Within Boltzmann equation in r2SCAN+rVV10, tin oxide (Sn$_{3}$O$_{4}$) in P2$_{1}$/c is found to have a mean ratio of phonon line width to phonon frequency at room temperature (DFT-BTE, r2SCAN) of 1.17 %. Within r2SCAN+rVV10, WSeS in P$\bar{3}$m1 is found to have a volume of 19.4 Å³/atom. Within r2SCAN meta-GGA, the (111) surface of Ta2NbB2 in P4/mbm is found to have an E$_{surf}$ of 3.30 J/m^2. Within r2SCAN meta-GGA, V$_{5}$SiB$_{2}$ in I4/mcm is found to have an incompressibility of 240 GPa. Au2TeS in Cm was studied in r2SCAN+rVV10 (remark: without scattering by electrons), where its r2SCAN-BTE κ$_{l}$ ∥ a at room temperature equals 1.90 W/mK, its lattice contribution to the thermal conductivity along b at room temperature (Boltzmann transport, r2SCAN meta-GGA) equals 9.30 W/mK, its lattice thermal conductivity κ$_{L}$ in the c direction at room temperature from the phonon BTE with the r2SCAN functional equals 4.94 W/mK, its lattice contribution to the thermal conductivity at room temperature (directional average, single isotope per element, r2SCAN + BTE) equals 5.31 W/mK and its r2SCAN-BTE phonon thermal conductivity at room temperature, maximised over all directions equals 9.30 W/mK. Within r2SCAN meta-GGA, intermetallic LaAg$_{4}$Ga$_{2}$ in Cmmm is found to have a density ρ of 8.40 g/cm^3, an energy above the lowest-energy combination of other phases of 36 meV per atom, an E$_{coh}$ per atom of 3.33 eV/atom and a N(E$_{F}$) of 0.45 per eV per atom. Bi$_{3}$SbO$_{7}$ in P$\bar{1}$ was studied in r2SCAN meta-GGA, where its modulus of elasticity in shear equals 45 GPa and its E-modulus equals 115 GPa. o-LuMnO$_{3}$ was studied in r2SCAN+U, where its net magnetization equals 0.80 μB per atom. Within r2SCAN meta-GGA, zirconium aluminum germanide (Zr$_{4}$AlGe) in I422 is found to have a formation energy of -0.60 eV/atom. Within Boltzmann equation in r2SCAN, CaGeN in P$\bar{3}$m1 (temperature: 300, grain: 20) (remark: without scattering by electrons; metallic, and in good metals electrons carry most of the heat; the lattice part leaves out scattering by electrons, so may be too high) is found to have an average κ$_{L}$ at room temperature (BTE, r2SCAN) of 15.65 W/mK, a lattice thermal conductivity along the least conductive direction at room temperature (BTE, r2SCAN) of 13.53 W/mK, a ratio of κ$_{L}$ in the most conductive direction to that in the least conductive at room temperature (Boltzmann transport, r²SCAN) of 1.47 and an average lattice thermal conductivity at room temperature for a grain size of 20 nm (r2SCAN) of 5.23 W/mK. CrB-type ScSi in Cmcm (spin-orbit: if heavy) was studied in phonons alone in r2SCAN, at 300 K, where its phonon-limited electrical resistivity at room temperature (r2SCAN, including any spin-orbit correction) equals 17.71 micro-ohm cm and its electron λ$_{mfp}$ (300 K, r2SCAN, any SOC correction applied) equals 9.3 nm. Within r2SCAN+rVV10, the (01$\bar{1}$8) surface of strontium nitride (Sr$_{2}$N) in R$\bar{3}$m is found to have a workfunction of 2.66 eV. Within r2SCAN+rVV10, Tl2Ca3I8 in C2/m is found to have a density ρ of 4.49 g/cm^3, an energy above the lowest-energy combination of other phases of 40 meV per atom and an E$_{coh}$ per atom of 3.22 eV/atom. Within r2SCAN meta-GGA, copper zinc indium sulfide (CuZn$_{2}$InS$_{4}$) in I$\bar{4}$ is found to have a modulus of elasticity in shear of 31 GPa and an E-modulus of 83 GPa. CuV$_{2}$(PO$_{4}$)$_{3}$ in C2 was studied in r2SCAN+U, where its volume equals 12.3 Å³/atom. Within r2SCAN meta-GGA, the (10$\bar{1}$2) surface of nickel titanium silicide (Ni$_{2}$TiSi) in P6$_{3}$/mmc (without spin polarization) is found to have a workfunction of 4.12 eV.